First-principles data

amorphous InGaZnO4 of low density (5.53 g/cm³), O atom (bonded to 2 Ga and 1 Zn; 3.45 Å from the defect) at an O vacancy (charge +2; the missing O was bonded to 2 In and 1 Ga; nearest metals In at 2.4 Å, In at 2.5 Å, Ga at 2.9 Å, Ga at 3.0 Å and Zn at 3.1 Å) | r²SCAN (remark: not checked against measurements; a learned potential made the glass; without the cell's charged background, about 0.2 eV higher per unit of positive charge; with the core hole its sign may differ) | initial-state chemical shift of the O 1s binding energy from its mean in the defect-free film -0.27 eV | initial-state contribution to the O 1s binding energy shift, referenced to the same atom with no defect present 0.22 eV